Simulation summary

r2SCAN run on NbSiAs (101) surface (P4/nmm), As-terminated, with Si beneath finished: WF = 4.99 eV
r2SCAN run on Hf4CuP (001) surface (P4/mcc), terminated by 4 Hf, with CuP beneath finished: WF = 4.12 eV
r2SCAN run on LiRuIn2 (111) surface (Fm-3m), In-terminated, with Ru beneath finished: WF = 4.25 eV
r2SCAN+rVV10 run on Ba2TiAs3 (110) surface (Cmcm), Ba-terminated, with As beneath finished: WF = 1.92 eV
r2SCAN run on Zr5AlSn3 (0001) surface (P63/mcm), terminated by Al (out of Zr2Al), with Zr3Sn3 beneath finished: WF = 4.17 eV
r2SCAN run on Ag2Te2O7 (Imma), (011) surface, ending in 3 O over O finished: WF = 6.96 eV
r2SCAN run on ZrMnRh2 (001) surface (P4/mmm), ZrMn-terminated, with 2 Rh beneath finished: WF = 3.72 eV
r2SCAN+rVV10 run on Hg2Ge2As3P (C2), (001) surface, ending in As over Hg finished: WF = 4.62 eV